DFT results

Crystal & Symmetry & System & Method & Remark & Substitution energy [eV] \\
\hline
PtGaGe & F-43m & Au substituting for Pt, 1 in 8 & PBEsol & doubtful & 1.04 \\
tetragonal Cs$_{2}$TaClBr$_{5}$ & I4mm & substitutional iodine on the chlorine site (I$_\text{Cl}$), sublattice concentration 1/4 & r2SCAN & - & 1.06 \\
Ga7BAs4Sb4 & Amm2 & S substituting for As (site 1 of 3), 1 in 8 & PBEsol & - & 0.10 \\
tetragonal GaGe$_{2}$Bi & I$\bar{4}$2d & substitutional aluminum on the germanium site (Al$_\text{Ge}$), sublattice concentration 1/16 & HSE06 & - & 0.32 \\
CaSb & P-62m & Bi substituting for Sb (site 2 of 2), 1 in 18 & optB86b-vdW & doubtful: it includes the strain energy of another functional's geometry & 0.33 \\
TaGeTe$_{4}$ & - & substitutional bismuth on the germanium site (Bi$_\text{Ge}$) in a sheet, sublattice concentration 1/6 & BEEF-vdW & doubtful: it includes the strain energy of another functional's geometry & 0.37 \\
monoclinic Hf$_{2}$Ti$_{6}$C$_{5}$ & Cm & substitutional molybdenum on the hafnium site (Mo$_\text{Hf}$) (4-fold site), sublattice concentration 1/4 & PBEsol & - & 0.48 \\
Fe3C-type Pt$_{3}$Si & - & substitutional gallium on the silicon site (Ga$_\text{Si}$), sublattice concentration 1/8 & HSE06 & - & 0.41 \\
hexagonal Sc$_{2}$Se & P6$_{3}$/mmc & substitutional chlorine on the selenium site (Cl$_\text{Se}$), sublattice concentration 1/8 & PBEsol & - & 0.06 \\
tetragonal NiAl$_{2}$ & I4/mmm & substitutional zinc on the aluminum site (Zn$_\text{Al}$) (10-fold site), sublattice concentration 1/20 & LDA & doubtful: it includes the strain energy of another functional's geometry & 0.88 \\
hexagonal RbSnBi & P6$_{3}$mc & substitutional lead on the tin site (Pb$_\text{Sn}$), sublattice concentration 1/8 & PBEsol & - & 0.12 \\
tetragonal Mg$_{3}$TaPd$_{4}$ & P4/mmm & substitutional hafnium on the tantalum site (Hf$_\text{Ta}$), sublattice concentration 1/4 & r2SCAN+D3(BJ)-ATM & doubtful: it includes the strain energy of another functional's geometry & -0.75 \\
orthorhombic La$_{3}$InO$_{6}$ & Cmc2$_{1}$ & substitutional lead on the indium site (Pb$_\text{In}$), sublattice concentration 1/4 & LDA & doubtful: it includes the strain energy of another functional's geometry & 1.95 \\
monoclinic MgRh$_{3}$B & C2 & substitutional copper on the magnesium site (Cu$_\text{Mg}$), sublattice concentration 1/6 & PBEsol & - & 1.31 \\
tetragonal Ti$_{7}$Bi & I4/mmm & substitutional manganese on the titanium site (Mn$_\text{Ti}$) (next to 4 Bi and 8 Ti), sublattice concentration 1/28 & HSE06 & doubtful: it includes the strain energy of another functional's geometry & -0.79 \\
cubic TiMn$_{2}$Ge & Fm$\bar{3}$m & substitutional magnesium on the titanium site (Mg$_\text{Ti}$), sublattice concentration 1/8 & r2SCAN & doubtful & 0.96 \\
BaSn3O4 & P-62c & Li substituting for Sn, 1 in 12 & r2SCAN+rVV10 & doubtful: it includes the strain energy of another functional's geometry & 0.38 \\
monoclinic Y$_{2}$IrSi & C2 & substitutional gold on the iridium site (Au$_\text{Ir}$), sublattice concentration 1/7 & r2SCAN+SOC & doubtful: it includes the strain energy of another functional's geometry & 0.10 \\
triclinic Sc$_{4}$BBr$_{3}$Cl$_{2}$ & P$\bar{1}$ & substitutional iodine on the bromine site (I$_\text{Br}$) (site 1 of 2), sublattice concentration 1/9 & HSE06 & doubtful: it includes the strain energy of another functional's geometry & 0.77 \\
monoclinic ordered Sc$_{0.625}$Ga$_{0.375}$N & P2/m & substitutional indium on the gallium site (In$_\text{Ga}$) (site 2 of 2), sublattice concentration 1/6 & r2SCAN & - & 0.74 \\
Na3Sn2F6Cl & R-3c & Bi substituting for Sn, 1 in 4 & PBEsol & - & 1.59 \\
tetragonal zinc silicate & I$\bar{4}$2d & substitutional silver on the silicon site (Ag$_\text{Si}$), sublattice concentration 1/8 & PBEsol & - & 11.86 \\
cubic Mg$_{2}$AuAg & Fm$\bar{3}$m & substitutional lithium on the magnesium site (Li$_\text{Mg}$), sublattice concentration 1/16 & PBEsol & - & 0.10 \\
trigonal La$_{9}$In$_{3}$O$_{2}$ & P$\bar{3}$m1 & substitutional tin on the indium site (Sn$_\text{In}$) (site 2 of 2), sublattice concentration 1/6 & r2SCAN+SOC & doubtful: it includes the strain energy of another functional's geometry & -0.51 \\
hexagonal Zn$_{2}$Mo$_{3}$O$_{8}$ & P6$_{3}$mc & substitutional chromium on the zinc site (Cr$_\text{Zn}$) (4-fold site), sublattice concentration 1/4 & PBEsol & doubtful: this method may have relaxed the cell to another structure than the given one & 0.67 \\
monoclinic ordered Sn$_{0.375}$Ge$_{0.0625}$Si$_{0.5625}$ & Cm & substitutional phosphorus on the silicon site (P$_\text{Si}$) (site 8 of 9), sublattice concentration 1/27 & LDA & doubtful: it includes the strain energy of another functional's geometry & 0.31 \\
IrBiS & Pca21 & Pb substituting for Bi, 1 in 8 & r2SCAN & - & 0.61 \\
SrGaSiH & P3m1 & Ge substituting for Ga, 1 in 9 & WC & doubtful: it includes the strain energy of another functional's geometry & 0.86 \\
kesterite CZGS & I$\bar{4}$ & substitutional arsenic on the germanium site (As$_\text{Ge}$), sublattice concentration 1/4 & vdW-DF2 & doubtful: it includes the strain energy of another functional's geometry & 1.17 \\
majindeite (Mg$_{2}$Mo$_{3}$O$_{8}$) & - & substitutional indium on the molybdenum site (In$_\text{Mo}$), sublattice concentration 1/6 & PBEsol & doubtful: the reference from which the result counts may be unsound & 2.87 \\
tetragonal Ba$_{3}$Hf$_{2}$O$_{7}$ & I4/mmm & substitutional yttrium on the barium site (Y$_\text{Ba}$) (9-fold site), sublattice concentration 1/6 & MACE-MPA-0 (machine-learned potential) & - & -0.23 \\
tetragonal Ni$_{6}$SiSb & P4/mmm & substitutional copper on the silicon site (Cu$_\text{Si}$), sublattice concentration 1/4 & SevenNet-l3i5 (machine-learned potential) & - & 1.83 \\